{"compound": "C2 Nb1 Zr1", "space_group": "P4/mmm", "method": "DFT (PBEsol)", "B_0 [GPa]": 277}